First-principles data

r²SCAN+rVV10 gives NaBePdBr5 [Pm] a formation energy from the elements of -0.97 eV per atom.
r²SCAN+rVV10 predicts that CsCoTi2O6 [C2/m] has a formation energy from the elements of -2.69 eV per atom.